Calculated properties

The (100) surface of RhPt8Pd2 in C2/m (6.8 Å film) was studied in HSE12s, where its vacuum work function equals 5.1 eV.

The (100) surface of Hf2ZrNbN4 in I-4m2 (9.0 Å film) was studied in DFT-PBEsol, where its vacuum work function equals 2.5 eV.

A (001)-oriented film of AuBiTe (about 10 Å thick (on the ordered crystal's own axes), with Sb for the outermost Bi) was studied in DFT-HSE06, where its vacuum work function equals 4.5 eV.

Within r²SCAN-L, the (10-10) surface of Sc3CoGa3Sn2 in P-62m (18.0 Å film) is found to have a vacuum work function of 3.9 eV.

The (101) surface of TiPtAu in P4/nmm (9.3 Å film) was studied in TM, where its vacuum work function equals 4.9 eV.

the MoN2V(11-20) surface in No. 187 (8.4 Å film) was studied in HSE12s, where its vacuum work function equals 4.7 eV.

Within r²SCAN+rVV10, the BRh6Ti2(111) surface in No. 225 (13.5 Å film) is found to have a vacuum work function of 5.3 eV.

A (001)-oriented film of Al5Ni2 (about 10 Å thick) was studied in HISS, where its vacuum work function equals 4.5 eV.

A (110)-oriented film of AlRu4Ta2Ti (about 9 Å thick, with Ir for the outermost Al) was studied in DFT-PBEsol, where its vacuum work function equals 4.8 eV.

A (100)-oriented film of AgTiZr (about 9 Å thick, with Li for the outermost Ag) was studied in DFT (LDA), where its vacuum work function equals 2.8 eV.

Within HSEsol, the Ag2AlPd2(110) surface in No. 139 (4.1 Å film) is found to have a vacuum work function of 4.6 eV.

Within vdW-DF-cx, the Ir2NiSc3(101) surface in No. 123 (6.0 Å film) is found to have a vacuum work function of 2.9 eV.